{"formula": "the reaction Co(Me-amd)2* → Co(Me-amd)* + Me-amd* on Co/Si-terminated CoSi(100) precovered with 6.4 Cl per nm²", "case": "1.56 nm² cell, Me-amd: N,N'-dimethylacetamidinate", "xc": "harmonic transition-state theory on RPBE//rev-vdW-DF2", "remark": "the barrier may be far too high, as the path may not begin at the reactant's lowest pose; no saddle, and the path may rise further; may be too fast, as any rise to the separated fragments isn't counted; DFT didn't follow the whole path", "log10 of the probability of reaction per impinging gas molecule at 300 °C, provided the layer does not block it": -32.3}
{"formula": "interstitially incorporated Ga in amorphous Y2O3", "case": "charge state +1, averaged over the lowest-energy site in each cell", "xc": "r2SCAN", "remark": "this method missed its lab check; a learned potential made the glass", "nearest-neighbour distance from Ga [angstrom]": 1.93}
{"formula": "wurtzite AlN", "sg": "P63mc", "case": "Hf on Al's site next to Zn on Al's site, charge -1, spin 1/2, about Cs symmetry, nucleus: N with 3 Al at 1.87 to 1.89 Å and 1 Hf at 2.13 Å, 2.13 Å from the atom with the most spin", "xc": "PBEsol on HSE06 geometries", "remark": "rough, as it's sensitive to the k-mesh", "a_iso(¹⁴N) [MHz]": 9.07, "¹⁴N dipolar HFCC A_dip (A∥ = A_iso + 2A_dip) [MHz]": 1.04}
{"formula": "MgF2(110)", "case": "reaction Mg(NH2)2* → Mg vacancy + Mg(NH2)2(g) at a top Mg atom (originally bonded to 5 F), 1.58 nm² cell", "xc": "r2SCAN+rVV10", "remark": "not checked against measurements; a state may be metastable", "energy cost of releasing the etch product from the surface into the gas phase [eV]": 5.22}
{"formula": "amorphous In-Ga oxide (In:Ga = 2:1)", "case": "O atom (bonded to 2 In and 1 Ga; 3.07 Å from the defect) at interstitial H (charge -1; as a hydroxyl; nearest metals In at 2.5 Å, Ga at 2.7 Å, In at 2.8 Å, In at 2.8 Å and Ga at 2.9 Å)", "xc": "LAK on r2SCAN geometries", "remark": "such values missed their lab check; a learned potential made the glass; it may ionize in a larger cell; metals trap two of the electrons, and in HSE06 such forms are almost never as stable as charge +1; includes a lasting rearrangement of the glass", "¹⁷O C_Q [MHz]": 4.59}
{"formula": "gaseous GaHCl2", "case": "name: dichlorohydridogallium", "xc": "G0W0@ωB97X-D3(BJ)//ωB97X-D3(BJ)", "remark": "not checked against measurements", "BE of occupied level 8 (levels counted from the highest, degeneracies grouped) [eV]": 25.3, "BE of occupied level 9 (levels counted from the highest, degeneracies grouped) [eV]": 28.0, "BE of occupied level 10 (levels counted from the highest, degeneracies grouped) [eV]": 28.0}
{"formula": "COOH adsorbed on Ir(211) precovered with 1.6 hfac per nm²", "case": "1.82 nm² cell, hfac: hexafluoroacetylacetonate", "xc": "RPBE//rev-vdW-DF2", "remark": "the same calculation in rev-vdW-DF2 missed its lab check on clean surfaces; the clean surface's cell may differ in width", "change in adsorbate binding energy from the clean surface (positive = weakened, negative = strengthened) [eV]": -0.05}
{"formula": "amorphous gallium-zinc oxide (1:5 Ga:Zn)", "case": "Zn atom (bonded to 4 O; 2.89 Å from the defect) at interstitial H (charge -1; as H on metal; nearest metals Zn at 1.8 Å, Zn at 1.8 Å, Zn at 2.6 Å, Zn at 2.8 Å and Zn at 2.8 Å)", "xc": "HSE06 on r2SCAN geometries", "remark": "such values missed their lab check; a learned potential made the glass; usually not the lowest form at this charge", "⁶⁷Zn quadrupolar coupling constant C_Q [MHz]": 19.6}
{"formula": "amorphous HfO2 on amorphous Al2O3", "case": "interstitial H (charge +1; 0.7 Å into the amorphous HfO2 from the interface; nearest its centre are H at 0.0 Å, O at 1.0 Å and O at 1.6 Å) in a stack", "xc": "PBEsol on HSE06 geometries", "remark": "atoms' shifts narrowly missed their lab check; one small model of the interface; includes a wider rearrangement of the stack", "defect-induced Hf 4f BE shift in the initial-state approximation (one atom, 2.8 Å from the defect center) [eV]": 0.11, "defect-induced O 1s BE shift in the initial-state approximation (one atom, 2.8 Å from the defect center) [eV]": 0.13, "defect-induced Al 2p BE shift in the initial-state approximation (one atom, 2.8 Å from the defect center) [eV]": 0.07, "defect-induced O 1s BE shift in the initial-state approximation (one atom, 3.0 Å from the defect center) [eV]": 0.26, "defect-induced chemical shift of the oxygen 1s binding energy (initial state, one atom, 3rd highest value among 3 environments at 3.1 Å from the defect centre) [eV]": 0.11, "defect-induced initial-state O 1s binding-energy shift for one atom 3.1 Å from the defect center (2nd highest value among 3 site types at that distance) [eV]": 0.17}
{"formula": "fluorinated α-Al2O3(0001), with 10.2 F per nm²", "case": "ligand transfer F* + SiCl3(CH3) → Cl* + SiFCl2(CH3), which hands Cl to a top Al atom (originally bonded to 2 O and 2 F), 1.37 nm² cell", "xc": "ωB97M-V//r2SCAN+rVV10", "remark": "not checked against measurements; the starting site has a lower form", "relative energy of the most stable bound configuration found, referenced to the separated reactants [eV]": -1.10, "reaction energy from the most strongly bound state found to the separated products [eV]": 0.77}
{"formula": "rutile GeO2", "sg": "P42/mnm", "case": "Tc on Ge's site, charge -1, spin 1, about D2h symmetry, nucleus: O with 2 Ge at 1.84 Å and 1 Tc at 2.00 Å, 2.0 Å from the atom with the most spin, mean of 2 alike", "xc": "HSE06", "smallest-magnitude principal value of the ¹⁷O hyperfine tensor [MHz]": -1.26, "principal component of A(¹⁷O) with the second-largest magnitude [MHz]": 6.41, "largest-magnitude principal value of the ¹⁷O hyperfine tensor [MHz]": 7.72, "core spin-polarisation contribution to A_iso(¹⁷O) [MHz]": 2.07}
{"formula": "β-Si3N4(0001) with NH2 and NH coverages of 6.0 and 6.0 nm⁻²", "case": "band of the scissor of NH2 bonded to Si (mixed with the scissor of NH2 bonded to Hf; scissor of NH2 bonded to Hf and Si; 4 modes per cell) at the reacting site after the step N-HfCl(NH2)2* + NH3 → N-Hf(NH2)3* + HCl (earlier: HfCl4 binds at N-H and loses Cl as HCl, then NH3 replaces the grafted group's Cl with NH2, releasing HCl (twice)), 1.5 nm² surface cell", "xc": "r2SCAN+rVV10", "remark": "such values missed their lab check in r2SCAN+rVV10; the product may have lower forms", "lowest harmonic frequency in the band [cm-1]": 1556, "ω_harm (highest mode of the band) [cm-1]": 1585}
{"formula": "amorphous In-Zn oxide (In:Zn = 1:2)", "case": "Zn atom (bonded to 4 O at 1.94 to 2.07 Å), defect-free, quenched sample 7", "xc": "r2SCAN with semicore states", "remark": "such values missed their lab check; a learned potential made the glass", "⁶⁷Zn quadrupolar coupling constant C_Q [MHz]": 13.1}
{"formula": "Zr on Ti's site in amorphous Ti42Si8N50", "case": "mean over sites", "xc": "r2SCAN", "remark": "not checked against measurements; a learned potential made the glass; other atoms move most in some hops; sites were chosen for an easy hop of the host's atom", "Q − Q_self for the vacancy hop, with Ti as the self-diffusing atom (barrier difference less binding) [eV]": -0.25}
{"formula": "α-cristobalite SiO2(101) with 4.9 single silanols per nm²", "case": "surface O atom (bonded to H and Si, and to Al of the adsorbate; donating an H bond to O; 0.1 Å below the adsorbate-free surface's top heavy atom) beside the adsorbed product of the step O-AlMe2* + N2H4 → O-AlMe(NHNH2)* + CH4 (earlier: AlMe3 monomer binds at O-H and loses Me as CH4), coverage 0.61 per nm²", "xc": "r2SCAN ΔSCF on r2SCAN+rVV10 geometries", "remark": "its lab check passed, but had no case like this; the product may have lower forms", "O 1s core-level binding energy (CLBE, from the surface's pre-adsorption vacuum level, aligned to one measured peak) [eV]": 539.42, "O 1s chemical shift referenced to the substrate's own O 1s line [eV]": 1.45, "initial-state term of ΔEB(O 1s) relative to the substrate line [eV]": 1.32, "final-state contribution to the O 1s core-level shift relative to the substrate peak [eV]": 0.13}
{"formula": "ZrO2 in the amorphous state", "case": "reaction Zr-O + CH3OH → Zr-OCH3 + H-O of one molecule with one Zr-O bond, post-reaction configuration for one typical 2.13 Å bond, original first shell of the attacked Zr: 6 O, of the leaving O: 3 Zr at 110° and 143° to the bond", "xc": "r2SCAN+rVV10", "remark": "a learned potential made the glass; other bonds change too; the molecule splits at another bond first; the attacked bond doesn't fully break", "distance between the attacked Zr and the leaving O [angstrom]": 2.25, "separation between the Zr under attack and the incoming molecule's O [angstrom]": 2.04, "distance d(O–H) between the molecule's O and the H being transferred [angstrom]": 3.15, "separation between the departing oxygen and the hydrogen being transferred [angstrom]": 1.01}
{"formula": "the reaction Mo(OH)Cl4* + H* → MoCl4* + H2O* on Si-terminated Mo5Si3(110)", "xc": "harmonic transition-state theory on RPBE//rev-vdW-DF2", "remark": "a bond is so stretched that an adsorbate may be little more than its pieces; the barrier may be far too high, as the path may not begin at the reactant's lowest pose; only an estimate, as no saddle converged; further bonds break past the saddle", "log10 of the reverse reaction rate per site in s⁻¹ at unit coverages and 300 °C": 1.8}
{"formula": "GaN (wurtzite), Be content 8.33% and Hf content 8.33% of cation sites", "case": "cell relaxed to zero stress, single Ga40Be4Hf4N48 SQS, all units switched together via the layered hexagonal phase", "xc": "PBEsol", "remark": "the same calculation in r2SCAN+rVV10 missed its lab check; real films switch at far lower fields", "Ec (intrinsic, max. path slope, forward) [MV/cm]": 28.2, "intrinsic switching field from the maximum slope of the energy path, backward [MV/cm]": 28.7}
{"formula": "bilayer of α-In2Se3-type Al2Se3 (fourfold side down) in AbBcA CbBaC stacking", "case": "site letters run upward through the stack, cations lowercase and anions uppercase", "xc": "rev-vdW-DF2", "remark": "not checked against measurements; rough, as the gap is nearly or fully closed", "potential step (top vacuum minus bottom vacuum) [mV]": -3295.7, "in-plane rigid-layer mode frequency [cm-1]": 13.3, "interlayer breathing mode frequency in the rigid-layer approximation [cm-1]": 26.0}
{"formula": "hexagonal lanthanum oxide", "case": "Ge_La-H_i associate, charge +1, spin 1/2, about Cs symmetry, nucleus: Ge with 4 O at 1.86 to 1.93 Å, part of the defect and with the most spin", "xc": "PBEsol on HSE06 geometries", "remark": "this charge is never the stable one", "⁷³Ge quadrupolar coupling constant [MHz]": 20.7, "∫(ρ↑ − ρ↓) dV over the atom's Voronoi cell [electrons]": 0.310}
{"formula": "hexagonal gallium nitride", "case": "Be_Ga-Ge_Ga associate, charge state 0", "xc": "r2SCAN", "remark": "such values missed their lab check, which had only other elements", "Ga 2p core-electron binding energy shift ΔCEBE referenced to defect-free bulk (initial-state model, mean of 2 atoms at a distance of 2.7 Å from the defect centre) [eV]": 0.03, "Ga 2p core-electron binding energy shift ΔCEBE referenced to defect-free bulk (initial-state model, mean of 2 atoms at a distance of 3.5 Å from the defect centre) [eV]": -0.14, "initial-state Ga 2p core-level shift ΔEB with respect to the perfect crystal for the atom at 3.9 Å from the defect centre [eV]": -0.14, "Ga 2p core-electron binding energy shift ΔCEBE referenced to defect-free bulk (initial-state model, mean of 2 atoms at a distance of 4.5 Å from the defect centre) [eV]": -0.16, "initial-state Ga 2p core-level shift ΔEB with respect to the perfect crystal for the atom at 4.6 Å from the defect centre [eV]": 0.21}
{"formula": "Ti-doped tetragonal HfO2 (P42/nmc) with 6.25% of the cation sites substituted", "case": "on a (111) polar-phase template at -2% epitaxial strain, in its own energetically favored orientation, one Hf30Ti2O64 quasirandom configuration", "xc": "HSE06 on r2SCAN+rVV10 geometries", "remark": "the same calculation in r2SCAN+rVV10 missed its lab check; the tetragonal cell is distorted, and is tetragonal only on average", "relative energy with respect to the ferroelectric Pca2_1 film [meV per formula unit]": -5.4}
{"formula": "amorphous Al2SiO5", "case": "reaction Al-O + NH3 → Al-NH2 + H-O of one molecule with one Al-O bond, at one 1.72 Å bond picked for a low transition state and for a low product, with the attacked Al bonded to 4 O, and the leaving O to 2 Al at an angle of 169° to the bond", "xc": "transition-state theory on r2SCAN+rVV10", "remark": "not checked against measurements; a learned potential made the glass; other bonds change too; may be several orders of magnitude too high; the search is unsure in glasses with a metal; the attacked bond doesn't fully break; no tunnelling or back reaction", "log₁₀ of the pseudo-first-order rate constant per bond in s⁻¹, in equilibrium with gas at 1 bar and 25 °C": -9.9}
{"formula": "amorphous gallium-zinc oxide (2:1 Ga:Zn)", "case": "O atom (bonded to 2 Ga and 2 Zn; 3.30 Å from the defect) at interstitial H (charge +1; as a hydroxyl; nearest metals Ga at 2.4 Å, Ga at 2.5 Å, Zn at 2.5 Å, Ga at 2.6 Å and Ga at 3.4 Å)", "xc": "r2SCAN", "remark": "such values missed their lab check; a learned potential made the glass; includes a lasting rearrangement of the glass", "¹⁷O C_Q [MHz]": 3.14, "ηQ": 0.21}
{"formula": "Si(111) surface with each topmost Si atom capped by one CH3", "case": "N atom (in N2O; bonded to N and O) of reacted N2O (turned into CH3N2O (with CH3 from the slab, on Si)), adsorbed at a surface density of 0.87 × 10¹⁴ per cm²", "xc": "HSE06 ΔSCF on r2SCAN+rVV10 geometries", "remark": "not checked against measurements; other products may be lower; less sure, as electrons probably drifted into a level that the hole pulls down", "core-level N 1s binding-energy shift (relative to N bonded to N and O in gaseous N2O) [eV]": -7.78}
{"formula": "F-43m phase of GaP with Sn-for-Ga substitution at 6.25% of the Ga positions (doping level 1.5×10²¹ cm⁻³)", "case": "periodic dopants in the neutral charge state, lattice vectors of the r2SCAN-relaxed undoped host, spin-orbit effects omitted", "xc": "LAK on r2SCAN geometries", "remark": "not checked against measurements", "free electrons per dopant": 1}
{"formula": "the gas-phase ligand exchange SiBr4 + BCl3 → SiBr3Cl + BBrCl2", "xc": "PW6B95-D3(BJ)//ωB97X-D3(BJ)", "remark": "not checked against measurements", "ΔH‡(298 K) relative to separated reactants on the singlet surface [kJ mol⁻¹]": 133.2}
{"formula": "beta-gallium oxide", "sg": "C2/m", "case": "Ca_Ga-H_i associate, Ga site with 6 O ligands, mean bond length 2.00 Å, net spin moment 1 μB when the charge is +1 and 0 μB when it is 0", "xc": "HSE06", "remark": "from an extrapolated curve; such values missed their lab check", "Franck–Condon shift dFC in charge state +1, from the geometry of charge state 0 [eV]": 0.93, "electron–phonon coupling strength (Huang–Rhys factor) in charge state +1, from the geometry of charge state 0": 26}
{"formula": "amorphous In-Ga oxide (In:Ga = 1:1)", "case": "H atom (neighbours Ga at 1.69 Å (which has 4 O), In at 2.03 Å (4 O); nearest O at 2.53 and 2.54 Å) at an O vacancy with one H 4.3 Å away (charge -1; as H on metal; the missing O was bonded to 1 In and 2 Ga; the metals nearest to the vacant site are Ga at 1.6 Å, Ga at 1.7 Å, In at 1.8 Å, Ga at 2.7 Å and Ga at 4.2 Å)", "xc": "HSE06 on r2SCAN geometries", "remark": "such values missed their lab check, which had only other elements; a learned potential made the glass; metals trap two of the electrons, and in HSE06 such forms are almost never as stable as charge +1", "²H quadrupolar coupling constant (C_Q) [MHz]": 0.076, "ηQ": 0.07}
{"formula": "MgO", "sg": "Fm-3m", "case": "Ca on Mg's site next to a vacancy of Mg, in the lowest form on its migration path", "xc": "PBEsol", "remark": "not checked against measurements", "lowest principal value of the force dipole tensor at defect charge q = -2, Fermi level at the top of the valence band (positive when it dilates the crystal) [eV]": 11.2, "P2 (principal elastic dipole components ordered P1 ≤ P2 ≤ P3, positive = expansive), q = -2, EF = E_VBM [eV]": 12.7, "maximum eigenvalue of the elastic dipole tensor Pij for q = -2 and EF = E_VBM (positive = expansive) [eV]": 14.6}
{"formula": "bare rutile SnO2(110)", "case": "ordered monolayer of the thiol C11H24OS (R-SH → RS* + H*, R = 11-hydroxyundecyl, H* on a surface anion), 2.33 molecules per nm², 1 per cell", "xc": "rev-vdW-DF2", "remark": "this kind of calculation missed its lab check; sensitive to the slab's thickness; such changes were mostly too negative", "work function shift ΔΦ on coating (vacuum-level step, excluding band bending) [eV]": -0.28}
{"formula": "BN", "sg": "F-43m", "case": "B on N's site, net spin 0 μB at charge +4 and 1 μB at charge +3", "xc": "r2SCAN", "remark": "one charge is never the lowest (negative U); an unsure charge correction; such barriers missed their lab check, and real ones can be far lower", "electron capture barrier from Marcus theory (initial charge state +4) [eV]": 1.73, "classical hole capture barrier at charge +3 from the configuration coordinate diagram [eV]": 0.46, "Marcus barrier for hole capture in charge state +3 [eV]": 0.37}